Computed values

HSEsol gives a sheet of SbVSe4 (+1.6% uniaxial strain in its plane, at right angles to a shortest lattice vector) (remark: doubtful: this k-mesh is coarse for a metal) a work function of 5.8 eV.

PBE gives Ca2RuSnO6 (#123) a density of 5.165 g/cm³, a mean distance to the nearest neighbour of 2.141 Å, a lattice constant a of 3.966 Å, a lattice constant c of 8.091 Å and a mean distance from the Ca site to its 12 nearest neighbours of 2.824 Å.

rev-vdW-DF2 gives ZrTi<sub>3</sub>Se<sub>8</sub> (#115) (-2% (100) biaxial strain) a computed band gap of 0.0 eV.

PET-OMAD-S (machine-learned potential) gives CaMgW2O8 (I-4) a volume of 12 Å³/atom.

r2SCAN+rVV10 predicts that PtP<sub>2</sub>SnSe<sub>6</sub> (#5) (+1% [001] uniaxial strain) has a hole mass (harmonic mean over directions) of 2.079 m_e.

PET-OMat-S (machine-learned potential) gives ψ-Au<sub>3</sub>In<sub>2</sub> (+1% [11-20] uniaxial strain) an energy relative to the unstrained cell of -0.364 meV/atom and a uniaxial stress, positive in tension of -0.465 GPa.

PET-OMat-S (machine-learned potential) predicts that Ti<sub>4</sub>ZnPbC<sub>2</sub> (#187) has an elastic constant C44 of 56.83 GPa.

LDA gives SrSnBr<sub>4</sub> (#129) a computed smallest direct gap of 2.677 eV.